First-principles data

## a regular O atom near the interface of nitrided SiO2 on the polar faces of 4H-SiC, 1.0 Å into the amorphous SiO2 from interface 1, the Si face, (0001), of 4H-SiC against nitrided SiO2, total charge +1, reaction: H in a bond of the channel → H on the interface's O
r²SCAN results
remark: one path at one site in one model; only H's modes are counted; not checked against measurements
ΔZPE of the forward barrier for H: -0.108 eV
ΔZPE of the forward barrier for D: -0.076 eV
zero-point energy correction to the reverse barrier for hydrogen: -0.159 eV
zero-point shift of the backward barrier, ²H: -0.112 eV
change in reaction energy due to zero-point energy, for hydrogen: 0.051 eV
ΔE$_{ZPE}$ (reaction, D): 0.036 eV

## an O vacancy near the interface of SiO2 on Si(001), 5.9 Å into the amorphous SiO2 from interface 1, total charge 0, reaction: Si-Si + HCl → Si-Cl + H-Si
r²SCAN results
remark: one path at one site in one model; may include a change elsewhere in the stack; only H's modes are counted; not checked against measurements
ΔZPE of the forward barrier for H: -0.057 eV
ΔZPE of the forward barrier for D: -0.040 eV
zero-point energy correction to the reverse barrier for hydrogen: -0.099 eV
zero-point shift of the backward barrier, ²H: -0.070 eV
change in reaction energy due to zero-point energy, for hydrogen: 0.042 eV
ΔE$_{ZPE}$ (reaction, D): 0.030 eV

## missing N atom near the interface of an Al$_2$O$_3$ film on Al$_{0.25}$Ga$_{0.75}$N(0001), 0.9 Å into the Al0.25Ga0.75N from interface 2, the N face, (000-1), of Al0.25Ga0.75N against Al2O3, total charge +2, reaction: H in the N vacancy → the vacancy + H on a nearby anion
r²SCAN results
remark: one path at one site in one model; the products have a lower arrangement; only H's modes are counted; not checked against measurements
ΔZPE of the forward barrier for H: -0.016 eV
ΔZPE of the forward barrier for D: -0.011 eV
zero-point energy correction to the reverse barrier for hydrogen: -0.161 eV
zero-point shift of the backward barrier, ²H: -0.114 eV
change in reaction energy due to zero-point energy, for hydrogen: 0.145 eV
ΔE$_{ZPE}$ (reaction, D): 0.103 eV

## HfSiO$_4$/Si(001) interface with a nearby oxygen vacancy, 0.4 Å into the amorphous HfSiO4 from interface 1, the upper (001) face of Si against HfSiO4, total charge 0, reaction: the O vacancy + H2 → 2 H on its cations
r²SCAN results
remark: one path at one site in one model; only H's modes are counted; not checked against measurements
ΔZPE of the forward barrier for H: -0.063 eV
ΔZPE of the forward barrier for D: -0.044 eV
zero-point energy correction to the reverse barrier for hydrogen: -0.050 eV
zero-point shift of the backward barrier, ²H: -0.035 eV
change in reaction energy due to zero-point energy, for hydrogen: -0.013 eV
ΔE$_{ZPE}$ (reaction, D): -0.009 eV

## an O dangling bond (backed by one Hf) near the interface of amorphous HfO2 on monolayer WSe2, 1.2 Å into the amorphous HfO2 from interface 1, total charge 0, reaction: O-H → bare O + H on a nearby anion
r2SCAN+rVV10 results
remark: one path at one site in one model; only H's modes are counted, with one too many at the saddle; not checked against measurements
ΔZPE of the forward barrier for H: -0.019 eV
ΔZPE of the forward barrier for D: -0.013 eV
zero-point energy correction to the reverse barrier for hydrogen: -0.030 eV
zero-point shift of the backward barrier, ²H: -0.022 eV
change in reaction energy due to zero-point energy, for hydrogen: 0.012 eV
ΔE$_{ZPE}$ (reaction, D): 0.008 eV

## regular aluminum–oxygen bond near the interface of Al$_2$O$_3$ on As-terminated In$_{0.5}$Ga$_{0.5}$As(001), 1.0 Å into the amorphous Al2O3 from interface 1, the upper As-terminated (001) face of In0.5Ga0.5As against Al2O3, total charge 0, reaction: Al-O + HCl → Al-Cl + H-O
r²SCAN results
remark: one path at one site in one model; the bonds that change differ from those named; an end point may not be fully relaxed; more than one step, with one saddle converged; the path dips below its start; only H's modes are counted; not checked against measurements
ΔZPE of the forward barrier for H: -0.058 eV
ΔZPE of the forward barrier for D: -0.041 eV
zero-point energy correction to the reverse barrier for hydrogen: -0.167 eV
zero-point shift of the backward barrier, ²H: -0.118 eV
change in reaction energy due to zero-point energy, for hydrogen: 0.108 eV
ΔE$_{ZPE}$ (reaction, D): 0.077 eV

## O vacancy near the a-Al$_2$O$_3$/SnO(001) interface, 1.7 Å into the amorphous Al2O3 from interface 1, total charge 0, reaction: the O vacancy + H2 → 2 H on its cations
r2SCAN+rVV10 results
remark: one path at one site in one model; only H's modes are counted; not checked against measurements
ΔZPE of the forward barrier for H: -0.049 eV
ΔZPE of the forward barrier for D: -0.035 eV
zero-point energy correction to the reverse barrier for hydrogen: -0.107 eV
zero-point shift of the backward barrier, ²H: -0.076 eV
change in reaction energy due to zero-point energy, for hydrogen: 0.058 eV
ΔE$_{ZPE}$ (reaction, D): 0.041 eV

## O vacancy near the interface of SiO$_2$ on Si$_{0.75}$Ge$_{0.25}$(001) at the in-plane lattice constant of Si, 0.9 Å into the Si0.75Ge0.25 from interface 1, total charge 0, reaction: among the atoms of Si-Si + NH3, a step that breaks N-H and forms Si-H
r²SCAN results
remark: one path at one site in one model; a more direct path may be much lower; only H's modes are counted; not checked against measurements
ΔZPE of the forward barrier for H: -0.194 eV
ΔZPE of the forward barrier for D: -0.137 eV
zero-point energy correction to the reverse barrier for hydrogen: -0.066 eV
zero-point shift of the backward barrier, ²H: -0.047 eV
change in reaction energy due to zero-point energy, for hydrogen: -0.128 eV
ΔE$_{ZPE}$ (reaction, D): -0.090 eV

## ordinary Si-Si bond close to the interface of SiO$_2$ with Si$_{0.5}$Ge$_{0.5}$(001) coherently strained to Si, 1.6 Å into the Si0.5Ge0.5 from interface 1, total charge 0, reaction: Si-Si + HCl → Si-Cl + H-Si
r²SCAN results
remark: one path at one site in one model; more than one step, with one saddle converged; only H's modes are counted; not checked against measurements
ΔZPE of the forward barrier for H: -0.090 eV
ΔZPE of the forward barrier for D: -0.064 eV
zero-point energy correction to the reverse barrier for hydrogen: -0.096 eV
zero-point shift of the backward barrier, ²H: -0.068 eV
change in reaction energy due to zero-point energy, for hydrogen: 0.006 eV
ΔE$_{ZPE}$ (reaction, D): 0.004 eV

## regular Al-O bond adjacent to the Al$_2$O$_3$/4H-SiC(0001) interface, 1.3 Å into the amorphous Al2O3 from interface 1, the Si face, (0001), of 4H-SiC against Al2O3, total charge 0, reaction: Al-O + H2 → Al-H + H-O
r²SCAN results
remark: one path at one site in one model; the bonds that change differ from those named; only H's modes are counted; not checked against measurements
ΔZPE of the forward barrier for H: -0.101 eV
ΔZPE of the forward barrier for D: -0.071 eV
zero-point energy correction to the reverse barrier for hydrogen: -0.156 eV
zero-point shift of the backward barrier, ²H: -0.111 eV
change in reaction energy due to zero-point energy, for hydrogen: 0.056 eV
ΔE$_{ZPE}$ (reaction, D): 0.039 eV

## interface-adjacent O vacancy for o-Hf$_{0.5}$Zr$_{0.5}$O$_2$(100) on a-SiO$_2$, 1.8 Å into the orthorhombic Hf0.5Zr0.5O2 from interface 2, total charge 0, reaction: the O vacancy + H2 → 2 H on its cations
r²SCAN results
remark: one path at one site in one model; the start was held apart, and is no minimum; the H2 is bound to the site; a doubtful saddle; no saddle lies above both ends; the products have a lower arrangement; the end differs between HSE06 and r2SCAN; only H's modes are counted; not checked against measurements
ΔZPE of the forward barrier for H: 0.000 eV
ΔZPE of the forward barrier for D: 0.000 eV
zero-point energy correction to the reverse barrier for hydrogen: 0.010 eV
zero-point shift of the backward barrier, ²H: 0.007 eV
change in reaction energy due to zero-point energy, for hydrogen: -0.010 eV
ΔE$_{ZPE}$ (reaction, D): -0.007 eV

## ordinary Si–O bond in the vicinity of the interface of amorphous Y$_2$O$_3$ on amorphous SiO$_2$, 0.7 Å into the amorphous SiO2 from interface 1, total charge 0, reaction: among the atoms of Si-O + a free H atom, a step that breaks Y-O, Y-O and Si-O and forms Y-O, Y-O, Y-O and O-H
r²SCAN results
remark: one path at one site in one model; a more direct path may be much lower; an end point may not be fully relaxed; may include a change elsewhere in the stack; only H's modes are counted; not checked against measurements
ΔZPE of the forward barrier for H: -0.003 eV
ΔZPE of the forward barrier for D: -0.002 eV
zero-point energy correction to the reverse barrier for hydrogen: -0.236 eV
zero-point shift of the backward barrier, ²H: -0.167 eV
change in reaction energy due to zero-point energy, for hydrogen: 0.233 eV
ΔE$_{ZPE}$ (reaction, D): 0.165 eV